Calculations on Os2Se5 (space group C2/m) with LDA (remark: doubtful) yield a density of electronic states g(E) within roughly 0.2 eV on either side of the Fermi level of 0.490 states/eV per atom.
With rev-vdW-DF2, we obtain for Cu₄IrRh (space group P4/mmm) a density of electronic states g(E) within roughly 0.2 eV on either side of the Fermi level of 0.985 states/eV per atom.
Calculations on InY₂CaS (space group P4/mmm) (with the lattice vectors of CaLa₂InS) with r2SCAN yield a density of electronic states g(E) within roughly 0.2 eV on either side of the Fermi level of 0.546 states/eV per atom.
Calculations on Ga₂Ir₂YMg (space group P3̄m1) (+1% biaxial strain parallel to (0001)) with r2SCAN yield a density of electronic states g(E) within roughly 0.2 eV on either side of the Fermi level of 0.252 states/eV per atom, a strain energy per atom of 3.310 meV per atom and a mean in-plane normal stress in the tension-positive convention of 2.814 GPa.
Calculations on hafnium disilicide (space group P6₄22) (with the lattice vectors of TaSi₂) with HSE06 yield a density of electronic states g(E) within roughly 0.2 eV on either side of the Fermi level of 0.272 states/eV per atom.
Calculations on SnLaAl (space group P6₃/mmc) with PBEsol+SOC (remark: doubtful) yield a density of electronic states g(E) within roughly 0.2 eV on either side of the Fermi level of 0.264 states/eV per atom.
With HSE12s, we obtain for HfTe (space group P6̄m2) (at p = 8 GPa) a density of electronic states g(E) within roughly 0.2 eV on either side of the Fermi level of 0.083 states/eV per atom.
Calculations on Au₄V (space group I4/mmm) (-3% biaxial strain parallel to (001)) with r2SCAN yield a density of electronic states g(E) within roughly 0.2 eV on either side of the Fermi level of 0.572 states/eV per atom and a mean in-plane normal stress in the tension-positive convention of -4.449 GPa.